DFT results

PdAlTe4 (P-1) by HSE06 (remark: doubtful: this method may have relaxed the cell to another structure than the given one) -> average DOS within approximately ±0.4 eV of the Fermi level 0.337 states/eV per atom